[transition-state theory on optB88-vdW//r2SCAN+rVV10] amorphous Al2O3 film surface with an areal OH density of 7.2/nm², reaction OH* + CF3COOH → O2CCF3* + H2O, lateral cell area 1.11 nm², under 10 Pa of gas (remark: r2SCAN+rVV10 missed its lab check on sticking probabilities; no saddle was found; one patch of a glass that a learned potential made; the slab has a lower form; with estimated vibrations): log10 of the net rate per site in s⁻¹, ignoring competing reactions (150 °C) = 1.2, log10 of the net rate per site in s⁻¹, ignoring competing reactions (250 °C) = 1.2, log10 of the net rate per site in s⁻¹, ignoring competing reactions (350 °C) = 1.3, log10 of the net rate per site in s⁻¹, ignoring competing reactions (450 °C) = 1.4
[HSE06 on r2SCAN+rVV10 geometries] nonpolar orthorhombic Pbcn polymorph of HfO2 at an Zr cation fraction of 50%, stress-free, Hf16Zr16O64 SQS supercell, one configuration (remark: not checked against measurements): highest filled level relative to the polar Pca21 phase's (aligned at the anions) = -0.43 eV, lowest empty level relative to the polar Pca21 phase's (aligned at the anions) = 0.15 eV
[DFT-r2SCAN] amorphous oxide with a metal composition of In:Ga:Zn = 3:1:1, In atom (bonded to 5 O; 3.84 Å from the defect) at an O vacancy holding one H (charge +1; as H on metal; the missing O was bonded to 2 In and 2 Zn; nearest metals Zn at 2.0 Å, In at 2.1 Å, In at 2.4 Å, Zn at 2.6 Å and Zn at 3.1 Å) (remark: such values missed their lab check, which had only other elements; a learned potential made the glass): quadrupole coupling C_Q of ¹¹⁵In = 259 MHz, field-gradient asymmetry η = 0.68
[r2SCAN-D4/SMD//B3LYP-D4 with no outer waters] aqueous conversion of [Sb(H2SiO4)(OH)2(H2O)]⁻ (seesaw, singlet, ligand bound by 1 O, protonated at O ×2) to [Sb(H3SiO4)(OH)3]⁻ (seesaw, singlet, ligand bound by 1 O, protonated at O ×3), balanced by liquid water; ligand, in any protonation state: silicate (remark: not checked against measurements): standard Gibbs energy change at 25 °C = -7.8 kJ/mol